| crystal | case | functional | remark | result |
|---|---|---|---|---|
| β-trisilicon tetranitride | substitutional carbon on the nitrogen site, 3-fold Si-coordinated N site, mean distance 1.74 Å, total magnetic moment 1 μB for q = 0 and 0 μB for q = -1, metastable configuration for q = 0 | HISS | from an extrapolated curve; such barriers missed their lab check, and real ones can be far lower | Eb,p (classical, CC diagram, q = -1 before capture) 0.94 eV |
| Si (elemental silicon) | defect pair of an arsenic substitutional and a carbon interstitial defect, overall spin moment 1 μB when the defect charge is 0, 0 μB when it is -1 | DFT-HSE06 | it has rearranged away from the named sites; such barriers missed their lab check, and real ones can be far lower | classical thermal barrier for electron capture from the 1D configuration-coordinate model, starting charge state 0 0.14 eV; Marcus electron-capture barrier, q = 0 0.13 eV; Marcus hole-capture barrier, q = -1 1.38 eV |